{"compound": "OH-terminated α-cristobalite SiO₂(101) bearing 4.9 single Si–OH groups per square nanometer", "system": "C atom (in C12H29HfO4; bonded to 3 H and C; one of 8 alike) of reacted Hf(OiPr)4 (turned into C12H29HfO4 (with H from the slab, on O)), 0.61 nm⁻² coverage", "method": "PBEsol ΔSCF on r²SCAN+rVV10 geometries", "remark": "not checked against measurements; other products may be lower", "core-level C 1s binding-energy shift (relative to C bonded to 3 H and C in gaseous Hf(OiPr)4) [eV]": -0.32}